First-principles data

MoH2(EtCp)2 adsorbed on Mo(110) was studied in detailed balance with unit sticking on RPBE//rev-vdW-DF2 (remark: the same calculation in rev-vdW-DF2 missed its lab check on binding energies), where its common logarithm of the desorption rate coefficient k_des in s⁻¹ at 200 °C equals -6.1, its common logarithm of the desorption rate coefficient k_des in s⁻¹ at 300 °C equals -1.9 and its common logarithm of the desorption rate coefficient k_des in s⁻¹ at 400 °C equals 1.1.